Calculated properties

We ran B3LYP-D4/C-PCM on the second reaction intermediate for cleavage of the Si–N bond in Si(OH)3-NHSiH3 (silicon nitride cluster model) by NH2O⁻ in aqueous solution (3 further explicit waters, etchant at 1 mol/L, associative path; at this point: adduct) and found that its Si–N distance to the leaving group is 2.035 Å.

We ran B3LYP-D4/C-PCM on the first intermediate in the aqueous cleavage of the Si-N bond of Si(NHSiH3)2(OH)-NHSiH3 (a cluster model of silicon nitride) by water (helped by F⁻) (3 further explicit waters, etchant at 1 mol/L, associative path; at this point: adduct) and found that its Si–N distance to the leaving group is 1.781 Å.

When the third intermediate in the aqueous cleavage of the Si-N bond of Si(NH2)F2-N(SiH3)2 (a cluster model of silicon nitride) by HF (3 further explicit waters, etchant at 1 mol/L, associative path; at this point: adduct) is calculated with B3LYP-D4/C-PCM, the Si–N distance to the leaving group is 1.976 Å, the d(Si–O) of the new bond is 1.728 Å and the angle between the newly formed bond and the leaving-group bond is 93 °.

We ran B3LYP-D4/C-PCM on the first TS on the Si–N cleavage pathway for F⁻ attack on the SiCN model cluster Si(OH)3-N(CH3)2 in aqueous solution (3 further explicit waters, etchant at 1 mol/L, associative path; at this point: Si-F forms) and found that its Si–N distance to the leaving group is 1.921 Å, its magnitude of the imaginary frequency ν‡ is 193 cm⁻¹, its length of the forming Si–F bond is 2.294 Å and its attack angle relative to the bond to the leaving group is 167 °.

When the second intermediate in the aqueous cleavage of the Si-N bond of Si(OSiH3)(NH2)2-NHSiH3 (a cluster model of silicon oxynitride) by F⁻ (3 further explicit waters, etchant at 1 mol/L, associative path; at this point: adduct) is calculated with B3LYP-D4/C-PCM, the Si–N distance to the leaving group is 2.007 Å, the d(Si–F) of the new bond is 1.728 Å and the angle between the newly formed bond and the leaving-group bond is 179 °.

We ran B3LYP-D4/C-PCM on the second transition state in the aqueous cleavage of the Si-N bond of Si(NHSiH3)(OSiH3)(OH)-NHSiH3 (a cluster model of silicon oxynitride) by F⁻ (3 further explicit waters, etchant at 1 mol/L, associative path; at this point: H transfer) and found that its Si–N distance to the leaving group is 1.928 Å and its magnitude of the imaginary frequency ν‡ is 952 cm⁻¹.

When the transition state of the gas-phase reaction Si(CH3)3(N(CH3)2) + SiH3OH → Si(CH3)3(OSiH3) + HN(CH3)2 (singlet path; second reactant: a molecular model of a lone silanol, in its smallest model; surface modeled: silica) is calculated with ωB97X-D3(BJ), the r_Si–N (breaking bond) is 1.89 Å, the MBO(Si–N) for the breaking bond is 0.76, the r_H–O (breaking bond) is 1.52 Å, the MBO(H–O) for the breaking bond is 0.19, the length of the forming Si–O bond is 2.35 Å and the Mayer bond order of the forming Si-O bond is 0.31.

We ran B3LYP-D4/C-PCM on the second intermediate in the aqueous cleavage of the Si-N bond of SiF3-NHSiH3 (a cluster model of silicon nitride) by F⁻ (3 further explicit waters, etchant at 1 mol/L, associative path; at this point: adduct) and found that its Si–N distance to the leaving group is 1.781 Å, its d(Si–O) of the new bond is 2.002 Å and its angle between the newly formed bond and the leaving-group bond is 88 °.